{"compound": "nickel(II) selenate (NiSeO4)", "space_group": "Cmcm, orthorhombic", "method": "r²SCAN+U", "shear elastic modulus [GPa]": 49, "Young's modulus of elasticity [GPa]": 124}